First-principles data

Ti₄Al intermetallic (Imma), (100) slab, 4.4 Å slab / r²SCAN / work function 4.2 eV
PtAg intermetallic (Pmmn), (010) slab, 7.1 Å slab / LDA / work function 5.5 eV
yttrium tin carbide Y₂SnC (R3̄m), (112̄0) slab, 5.4 Å slab / LDA / work function 3.1 eV
Zr₆MoAg intermetallic (C2/m), (100) slab, 7.0 Å slab / r²SCAN / work function 3.9 eV
Ag₂Cu₇ intermetallic (P3̄1m), (112̄0) slab, 6.8 Å slab / BEEF-vdW / work function 4.6 eV
LaZn₄ intermetallic (Cmcm), (100) slab, 9.4 Å slab / HSE / work function 3.8 eV
Ca₃Pd intermetallic, (010) surface slab, thickness ≈ 10 Å, Sr substituted for the outermost Ca / GGA-PBEsol / work function 2.5 eV
Ga2PSb, (010) film, about 7 Å thick ({11-20} on the underlying hexagonal axes), with In for the outermost Ga / GGA-PBEsol / work function 4.3 eV